According to DFT (PBE), CaYSc2O5 [Cmcm] has a mass per unit volume of 4.39 g/cm3, a decomposition energy (negative if stable) of 78 meV per atom, an atomization energy per atom of 6.54 eV/atom and an electronic density of states at the Fermi level N(EF) of 0.29 per eV per atom.